DFT results

At the r²SCAN level, orthorhombic sulphur trioxide [#52] shows a theoretical density of 3.946 g/cm^3, an average nearest-neighbor distance ⟨dNN⟩ of 1.631 angstrom, a lattice parameter a of 4.341 angstrom, a unit-cell parameter b of 4.259 angstrom, a cell length c of 7.290 angstrom and a ⟨d⟩ from the S site to its 6 NNs of 1.679 angstrom. In the lab, SO3 (phase not stated) shows a density of 2.29 g/cm³ (298 K).
At the evGW0@r2SCAN level, zincblende beryllium selenide [#216] shows a calculated bandgap of 4.11 eV. In experiments on BeSe (F-43m), the band gap is 4.2 eV.
At the GGA-PBEsol level, K4Li4SeSTe2 [I4mm] shows an electron effective mass m* of 0.28 m_e.
According to HSE06, orthorhombic magnesium metastannate [#62] has a lowest zone-center optical phonon frequency (negative if imaginary) of -140.2 cm^-1.
At the OFR2 level, monoclinic SnTaNbO₆ [#8] (+1% biaxial strain in the (001) plane) shows a total energy per atom referenced to zero strain of 1.702 meV atom⁻¹ and a ⟨σ∥⟩ (tension positive) of 1.955 GPa.
At the rMS-RPBEl level, rhombohedral ZnIn₂SiO₆ [#146] shows an average volume per atom of 11.1 Å³/atom.
According to optPBE-vdW, Ca5As8 [C2/m] (remark: doubtful) has an electron effective mass m* of 0.39 m_e.
At the PET-OMAD-S (machine-learned potential) level, tetragonal AuCu₂VSe₄ [#111] shows a second-order elastic constant C44 of 14.50 GPa, a ν (Hill average) of 0.283, an isotropic aggregate VP of 3.123 km/s, a S-wave velocity of the polycrystalline material of 1.718 km/s and a Debye temperature from elastic constants of 201.4 K.
According to r²SCAN, V5Ni [Cmmm] has a lattice parameter a of 4.231 angstrom, a unit-cell parameter b of 12.08 angstrom, a cell length c of 2.980 angstrom, a theoretical density of 6.836 g/cm^3 and an average nearest-neighbor distance ⟨dNN⟩ of 2.495 angstrom.
According to HSE06+BSE, trigonal magnesium orthosilicate [#164] (-2.4% uniaxial strain along [1-100]) has an index of refraction at 589 nm (excitons included) of 1.752. Measurements on unstrained Mg2SiO4 (forsterite, Pnma) find a refractive index of 1.63 (at 589 nm, single listed value).
According to PBEsol+D4, cubic ordered Mg₀.₇₅Hg₀.₂₅S [#215] (+2% biaxial strain in the (110) plane) has a total (electronic + ionic) dielectric constant of 8.8.
At the HSE06 level, rhombohedral CdGaAsSe [#160] (on the lattice of CdInAsSe) shows a calculated minimum vertical band gap of 0.315 eV.
According to r²SCAN, trigonal BaSrCu₂As₂ [#164] has a heat of formation of -0.93 eV per atom.
According to GGA-PBEsol, rhombohedral LaCo₄Al₃ [#166] has a heat of formation of -0.35 eV per atom.
According to r²SCAN, hexagonal MnGaO₃ [#194] (on the lattice of NiGaO3) (remark: without LO-TO splitting) has a top zone-centre optical mode of 737 cm^-1.
According to SCAN, trigonal Ba₃CaRu₂O₉ [#164] has a N(E) within ~0.4 eV of EF of 0.618 states/eV per atom.
At the DD-RSH-CAM level, orthorhombic Hf₂ZrTiO₈ [#35] shows a calculated minimum vertical band gap of 5.542 eV.
According to PET-OMAD-S (machine-learned potential), tetragonal ordered AlZr₀.₅Ti₀.₅ [#99] has a second-order elastic constant C44 of 59.93 GPa, a ν (Hill average) of 0.360, an isotropic aggregate VP of 5.521 km/s, a S-wave velocity of the polycrystalline material of 2.581 km/s and a Debye temperature from elastic constants of 332.3 K.
At the WC level, tetragonal LaOsSi₃ [#107] (-1% biaxial strain in the (001) plane) shows a N(E) within ~0.2 eV of EF of 0.371 states/eV per atom.
At the MACE-MPA-0 (machine-learned potential) level, orthorhombic TiTaNbAl₉ [#42] (remark: without LO-TO splitting) shows a top zone-centre optical mode of 372 cm^-1.
At the HSE06 level, tetragonal AgBiOSe [#129] (+1.5% biaxial strain in the (110) plane) shows a calculated minimum vertical band gap of 1.212 eV, a total energy per atom referenced to zero strain of 3.873 meV atom⁻¹ and a ⟨σ∥⟩ (tension positive) of 2.123 GPa.
At the r²SCAN level, trigonal ordered Sn₁.₅Si₁.₅Pb [#156] (+0.5% biaxial strain in the (10-10) plane) shows a total energy per atom referenced to zero strain of 0.521 meV atom⁻¹ and a ⟨σ∥⟩ (tension positive) of 0.542 GPa.
According to GGA-PBEsol, HgMg3STe3 [P3m1] has a heat of formation of -0.75 eV per atom.
According to PET-OMAD-S (machine-learned potential), cubic ordered Zn₀.₇₅Cd₀.₂₅S [#215] has an orientation-averaged phonon thermal conductivity at 300 K of 15.91 W/m-K and an isotropic average of the lattice thermal conductivity tensor at 300 K in the absence of isotopic disorder of 17.14 W/m-K.
According to LDA, CuAl [Pm-3m] (+1.6% biaxial strain in the (001) plane) has a N(E) within ~0.2 eV of EF of 0.291 states/eV per atom, an avg. Fermi velocity vF of 9.071 10⁵ m/s and a ⟨σ∥⟩ (tension positive) of -1.910 GPa.
At the HSE06 level, orthorhombic W₅Ag [#65] (+2% biaxial strain in the (001) plane, other dimensions held) shows a calculated bandgap of 0.00 eV.
According to BEEF-vdW, ScAgS2 [P-3m1] has a harmonic mean of the directional hole effective masses of 0.407 m_e, a shear modulus (VRH average) of 12.97 GPa, an E_VRH of 36.48 GPa, a second-order elastic constant C11 of 114.1 GPa and a second-order elastic constant C12 of 45.62 GPa.
At the r²SCAN level, tetragonal Ca₂RuGaN [#123] shows a theoretical density of 4.718 g/cm^3, an average nearest-neighbor distance ⟨dNN⟩ of 2.375 angstrom, a lattice parameter a of 4.955 angstrom, a cell length c of 3.798 angstrom and a ⟨d⟩ from the Ru site to its 2 NNs of 1.899 angstrom.
At the HSE12 level, TeS3 [R-3c] shows an average volume per atom of 20.5 Å³/atom.
According to MACE-MPA-0 (machine-learned potential), Pb2Sn2SeTe3 [R3m] (-1% biaxial strain in the (0001) plane) has a total energy per atom referenced to zero strain of 1.060 meV atom⁻¹ and a ⟨σ∥⟩ (tension positive) of -0.518 GPa.
According to PET-MAD-S 1.6 (machine-learned potential), trigonal NaSrGaF₆ [#149] has a lowest zone-center optical phonon frequency (negative if imaginary) of 44.16 cm^-1.
At the r²SCAN level, tetragonal BePbSb₂ [#122] shows a lattice parameter a of 6.155 angstrom, a cell length c of 12.39 angstrom, a theoretical density of 6.504 g/cm^3, an average nearest-neighbor distance ⟨dNN⟩ of 2.578 angstrom, a smallest first-neighbour distance of antimony of 2.464 angstrom and a maximum first-shell bond length around antimony of 2.464 angstrom.